Calculated properties

Y₃CaSe₄ (space group Cmmm, No. 65); r2SCAN+rVV10; optical transmission window width above the lowest-energy plasmon: 1.02 eV; hyperbolic window width ΔE: 0.00 eV; CIELAB chroma C*_ab: 65; CIELAB L*: 67; a*: 20; yellowness (b*): 62
anti-ThCr2Si2-type Er2BiO2 (space group I4/mmm); r2SCAN; optical transmission window width above the lowest-energy plasmon: 0.45 eV; hyperbolic window width ΔE: 2.02 eV; CIELAB chroma C*_ab: 52; CIELAB L*: 73; a*: 16; yellowness (b*): 49